First-principles data

r²SCAN gives CrRh2Te4 (space group C2/m, #12) a largest phonon frequency in the Brillouin zone of 213 cm⁻¹, a centroid of the phonon DOS of 135 cm⁻¹, a Debye temperature θ_D from the average phonon frequency of 260 K, a largest gap in the phonon spectrum of 8 cm⁻¹, a zero-point energy of 25.2 meV atom⁻¹ and a specific heat c_v at 298 K of 0.219 kJ/(kg K).
r2SCAN+rVV10 gives CuIn5Se8 (space group F-43m, #216) (remark: may be too low, without LO-TO splitting) a largest phonon frequency in the Brillouin zone of 233 cm⁻¹.
r²SCAN gives skutterudite ThOs4As12 a largest phonon frequency in the Brillouin zone of 314 cm⁻¹, a centroid of the phonon DOS of 186 cm⁻¹, a Debye temperature θ_D from the average phonon frequency of 357 K, a largest gap in the phonon spectrum of 0 cm⁻¹, a zero-point energy of 34.6 meV atom⁻¹ and a specific heat c_v at 298 K of 0.208 kJ/(kg K).
r2SCAN+U predicts that AgNiPd2O6 (space group C2/m, #12) (remark: may be too low, without LO-TO splitting) has a largest phonon frequency in the Brillouin zone of 603 cm⁻¹.
r²SCAN gives Y2(SO4)3 (space group R-3c, #167) a largest phonon frequency in the Brillouin zone of 1273 cm⁻¹, a highest LO phonon frequency at Γ of 1273 cm⁻¹, a centroid of the phonon DOS of 496 cm⁻¹, a Debye temperature θ_D from the average phonon frequency of 952 K, a largest gap in the phonon spectrum of 414 cm⁻¹ and a zero-point energy of 92.3 meV atom⁻¹.
r2SCAN+U gives ZnNi4O5 (space group Immm, #71) a largest phonon frequency in the Brillouin zone of 570 cm⁻¹, a highest LO phonon frequency at Γ of 565 cm⁻¹, a centroid of the phonon DOS of 314 cm⁻¹, a Debye temperature θ_D from the average phonon frequency of 602 K, a largest gap in the phonon spectrum of 0 cm⁻¹ and a zero-point energy of 58.4 meV atom⁻¹.
r2SCAN+rVV10 gives SrBi2SnS6 (space group R3, #146) a largest phonon frequency in the Brillouin zone of 313 cm⁻¹, a highest LO phonon frequency at Γ of 309 cm⁻¹, a centroid of the phonon DOS of 163 cm⁻¹, a Debye temperature θ_D from the average phonon frequency of 312 K, a largest gap in the phonon spectrum of 0 cm⁻¹ and a zero-point energy of 30.2 meV atom⁻¹.
r²SCAN gives elpasolite Rb2NaGaF6 a largest phonon frequency in the Brillouin zone of 531 cm⁻¹, a centroid of the phonon DOS of 230 cm⁻¹, a Debye temperature θ_D from the average phonon frequency of 441 K, a largest gap in the phonon spectrum of 39 cm⁻¹, a zero-point energy of 42.7 meV atom⁻¹ and a specific heat c_v at 298 K of 0.583 kJ/(kg K).
r²SCAN gives Ba3Ir2O9 (space group R-3c, #167) a largest phonon frequency in the Brillouin zone of 755 cm⁻¹, a centroid of the phonon DOS of 310 cm⁻¹, a Debye temperature θ_D from the average phonon frequency of 594 K, a largest gap in the phonon spectrum of 121 cm⁻¹, a zero-point energy of 57.6 meV atom⁻¹ and a specific heat c_v at 298 K of 0.298 kJ/(kg K).
r²SCAN gives Na3Sn2ClF6 (space group R-3c, #167) a largest phonon frequency in the Brillouin zone of 509 cm⁻¹, a highest LO phonon frequency at Γ of 509 cm⁻¹, a centroid of the phonon DOS of 207 cm⁻¹, a Debye temperature θ_D from the average phonon frequency of 396 K, a largest gap in the phonon spectrum of 82 cm⁻¹ and a zero-point energy of 38.4 meV atom⁻¹.
r²SCAN gives BaHf(BO3)2 (space group R-3c) a largest phonon frequency in the Brillouin zone of 1405 cm⁻¹, a highest LO phonon frequency at Γ of 1405 cm⁻¹, a centroid of the phonon DOS of 496 cm⁻¹, a Debye temperature θ_D from the average phonon frequency of 952 K, a largest gap in the phonon spectrum of 234 cm⁻¹ and a zero-point energy of 92.3 meV atom⁻¹.
r²SCAN gives Ca3Ti2O7 (space group Cmc21) a largest phonon frequency in the Brillouin zone of 805 cm⁻¹, a centroid of the phonon DOS of 339 cm⁻¹, a Debye temperature θ_D from the average phonon frequency of 650 K, a largest gap in the phonon spectrum of 45 cm⁻¹, a zero-point energy of 63.1 meV atom⁻¹ and a specific heat c_v at 298 K of 0.719 kJ/(kg K).
r2SCAN+rVV10 gives Cs5AuBr4 (space group I4/mmm, #139) a largest phonon frequency in the Brillouin zone of 109 cm⁻¹, a highest LO phonon frequency at Γ of 109 cm⁻¹, a centroid of the phonon DOS of 58 cm⁻¹, a Debye temperature θ_D from the average phonon frequency of 112 K, a largest gap in the phonon spectrum of 0 cm⁻¹ and a zero-point energy of 10.9 meV atom⁻¹.
r²SCAN gives CsTcO4 (space group Pnma, #62) a largest phonon frequency in the Brillouin zone of 969 cm⁻¹, a highest LO phonon frequency at Γ of 968 cm⁻¹, a centroid of the phonon DOS of 336 cm⁻¹, a Debye temperature θ_D from the average phonon frequency of 644 K, a largest gap in the phonon spectrum of 542 cm⁻¹ and a zero-point energy of 62.4 meV atom⁻¹.
r²SCAN predicts that SrCaF2 (space group R-3m, #166) (remark: may be too low, without LO-TO splitting) has a largest phonon frequency in the Brillouin zone of 345 cm⁻¹.
r²SCAN gives BaGa(BO3)F2 (space group P63/m) a largest phonon frequency in the Brillouin zone of 1370 cm⁻¹, a highest LO phonon frequency at Γ of 1370 cm⁻¹, a centroid of the phonon DOS of 419 cm⁻¹, a Debye temperature θ_D from the average phonon frequency of 804 K, a largest gap in the phonon spectrum of 301 cm⁻¹ and a zero-point energy of 77.9 meV atom⁻¹.